First-principles data

## amorphous Ga-Zn oxide (Ga:Zn = 5:1), Ga atom (bonded to 4 O; 2.85 Å from the defect) at an O vacancy (charge +2; the missing O was bonded to 2 Ga and 1 Zn; nearest metals Zn at 2.1 Å, Ga at 2.4 Å, Ga at 2.6 Å, Ga at 2.9 Å and Ga at 3.2 Å)
LAK on r²SCAN geometries results
remark: such values missed their lab check; a learned potential made the glass
C_Q (e²qQ/h) of ⁷¹Ga: 24.1 MHz

## amorphous In-Ga oxide (In:Ga = 1:5), Ga atom (bonded to 4 O; 3.69 Å from the defect) at an O vacancy holding one H (charge -1; as H on metal; the missing O was bonded to 3 Ga; nearest metals Ga at 1.6 Å, Ga at 1.8 Å, Ga at 2.5 Å, Ga at 3.4 Å and Ga at 3.6 Å)
HSE06 on r²SCAN geometries results
remark: such values missed their lab check; a learned potential made the glass; metals trap two of the electrons, and in HSE06 such forms are almost never as stable as charge +1; the sign means little, as η is near 1
C_Q (e²qQ/h) of ⁷¹Ga: -16.5 MHz

## amorphous Ga2O3, Ga atom (bonded to 3 O and 1 H; to 4 O without the defect; 1.75 Å from the defect) at an O vacancy holding two H (charge 0; as two H on metals; the missing O was bonded to 3 Ga; nearest metals Ga at 1.8 Å, Ga at 1.9 Å, Ga at 2.0 Å, Ga at 2.8 Å and Ga at 3.2 Å)
LAK on r²SCAN geometries results
remark: such values missed their lab check; a learned potential made the glass
C_Q (e²qQ/h) of ⁷¹Ga: 26.1 MHz